First-principles data

Calculations on Cd3MgS2Te2 in R3m with PET-OMAD-S (machine-learned potential) yield a ΔE_f of -0.6 eV per atom.